Calculated properties

Mg2SiGeO6 (space group Amm2), m/n superlattice, m = 2, n = 2 / r²SCAN / mean distance from Ge to its 6 nearest neighbours: 1.895 Å
Mg2SnGeO6 (space group C2/m), m/n superlattice, m = 1, n = 1 / r²SCAN / mean distance from Ge to its 6 nearest neighbours: 1.929 Å / mean distance from Sn to its 6 nearest neighbours: 2.064 Å
Ir2SiGeP2 (space group Pm), m/n superlattice, m = 2, n = 2 / r²SCAN / mean distance from Ge to its 6 nearest neighbours: 2.614 Å / mean distance from Si to its 6 nearest neighbours: 2.574 Å